First-principles data

GGA-PBE gives a TiGeO<sub>4</sub>(100) slab (Pmn2<sub>1</sub>, No. 31) (5.8 Å film) (remark: doubtful: it includes the strain energy of another functional's geometry) a γ<sub>surf</sub> of 0.92 J/m².
GGA-PBE predicts that a neutral nitrogen vacancy in anti-rutile dititanium nitride (24-atom cell) has an average nearest-neighbor outward relaxation at the defect site of 0.029 Å and a largest displacement of a host atom of 0.063 Å.
r²SCAN gives a TaMoW<sub>2</sub>N<sub>4</sub>(11-20) slab (P3m1, No. 156) (5.8 Å film) (remark: doubtful: it includes the strain energy of another functional's geometry) a γ<sub>surf</sub> of 2.58 J/m².
GGA-PBE predicts that Sb substituting for Si in MgZnSiO4 (Imma) (1 in 4) has a lattice parameter a of 5.860 Å, a unit cell dimension b of 5.971 Å, a cell length c of 8.384 Å, a mean dopant–neighbour distance over the 4 closest atoms of 2.013 Å and a relative variation of the volume per atom of 6.352 %.